Calculated properties

InPd4NiSn2 (Amm2, No. 38) was studied in r2SCAN (remark: doubtful: it includes the strain energy of another functional's geometry), where its formation enthalpy equals -0.38 eV/atom. Within PBEsol, TiNbCo2Si4 (P-4m2, No. 115) is found to have a formation enthalpy of -0.49 eV/atom. Within SevenNet-0+D3(BJ) (machine-learned potential), Mg2Hg3Zn2Te7 (R3m, No. 160) is found to have a formation enthalpy of -0.38 eV/atom. Within r2SCAN+rVV10, SbSe2 (P-3m1, No. 164) (remark: doubtful: it includes the strain energy of another functional's geometry) is found to have a formation enthalpy of -0.19 eV/atom. Within PET-OMAD-S+D3(BJ) (machine-learned potential), ordered Sn0.25Ge0.75P (C2/m, No. 12) is found to have a formation enthalpy of 0.04 eV/atom. Within MACE-MPA-0 (machine-learned potential), Pt6Mn5Fe (C2/m, No. 12) is found to have a formation enthalpy of -0.25 eV/atom. Ti3VN4 (Cmmm, No. 65) was studied in LDA (remark: doubtful: it includes the strain energy of another functional's geometry), where its formation enthalpy equals -1.97 eV/atom. Within PET-MAD-S 1.6 (machine-learned potential), TaWCN (P3m1, No. 156) (remark: doubtful: it relaxed to a cell whose proportions differ from the given one's by over 8%) is found to have a formation enthalpy of -0.42 eV/atom. Within r2SCAN, AgCu2In5 (Cm) is found to have a formation enthalpy of 0.05 eV/atom. ordered Ba0.2Sr0.8O (C2/m, No. 12) was studied in PBEsol+D3 (remark: doubtful: it includes the strain energy of another functional's geometry), where its formation enthalpy equals -3.01 eV/atom. BaSrAu4Sn4 (P4mm) was studied in PBEsol, where its formation enthalpy equals -0.62 eV/atom. Within HSE06, HgIn4P4S (R3m, No. 160) (remark: doubtful: it includes the strain energy of another functional's geometry) is found to have a formation enthalpy of -0.32 eV/atom. RbMg3CdP3 (Pmm2, No. 25) was studied in PBEsol, where its formation enthalpy equals -0.53 eV/atom. Ta2VSiC4 (P3m1, No. 156) was studied in PBEsol, where its formation enthalpy equals 0.05 eV/atom. Within MACE-MPA-0 (machine-learned potential), YMnCoGe2 (I-4m2, No. 119) is found to have a formation enthalpy of -0.55 eV/atom. Au3Ag6Sn2Bi (P3m1) was studied in r2SCAN, where its formation enthalpy equals 0.06 eV/atom. Sc2SiSe (R-3m, No. 166) was studied in r2SCAN, where its formation enthalpy equals -1.33 eV/atom. Within r2SCAN, In4BPAs4 (Imm2, No. 44) is found to have a formation enthalpy of -0.17 eV/atom. Within r2SCAN, KSmS2 (R-3m, No. 166) is found to have a formation enthalpy of -2.01 eV/atom. VPdGa (P63/mmc, No. 194) was studied in PET-OMat-S (machine-learned potential) (remark: not the ground state), where its formation enthalpy equals -0.35 eV/atom. CdHg2SSe2 (Imm2) was studied in r2SCAN, where its formation enthalpy equals -0.40 eV/atom. Ga7AlN4P4 (P3m1, No. 156) was studied in LDA (remark: doubtful: it includes the strain energy of another functional's geometry), where its formation enthalpy equals -0.43 eV/atom. Al2ZnN (Cmcm) was studied in r2SCAN, where its formation enthalpy equals -0.39 eV/atom. Nb5MoRu4 (P4/mmm, No. 123) was studied in HSE06 (remark: doubtful: it includes the strain energy of another functional's geometry), where its formation enthalpy equals -0.34 eV/atom. Ca2CeAgS4 (P2/m) was studied in r2SCAN (remark: doubtful: it includes the strain energy of another functional's geometry), where its formation enthalpy equals -1.93 eV/atom. Sc2Ti3N4 (P-3m1, No. 164) was studied in vdW-DF3-opt1, where its formation enthalpy equals -1.92 eV/atom. Within LDA, RbKHgTe (F-43m) is found to have a formation enthalpy of -0.74 eV/atom. Ba2GaAgO4 (P4/mmm) was studied in SevenNet-0 (machine-learned potential), where its formation enthalpy equals -1.95 eV/atom. Within MACE-MPA-0 (machine-learned potential), BaSn5 (P6/mmm, No. 191) is found to have a formation enthalpy of -0.31 eV/atom. Within PET-OMat-S (machine-learned potential), CsB3S5 (P1) is found to have a formation enthalpy of -0.66 eV/atom. Zr4GeC2Se (P-6m2, No. 187) was studied in MACE-MPA-0 (machine-learned potential), where its formation enthalpy equals -1.01 eV/atom. Within r2SCAN, CaLa2TiP4 (P2/m, No. 10) is found to have a formation enthalpy of -1.40 eV/atom.